Simulation summary

At the r2SCAN meta-GGA level, Mo3S2Se4 [P3m1] (remark: signs depend on the cell's orientation) shows a d33 coefficient for second-harmonic generation of -10.2 pm/V, a d22 coefficient for second-harmonic generation of -5.91 pm/V and a d31 coefficient for second-harmonic generation of 3.90 pm/V.
At the r2SCAN meta-GGA level, CCdFKO3 [P-6c2] (remark: signs depend on the cell's orientation) shows a d22 coefficient for second-harmonic generation of 2.88 pm/V.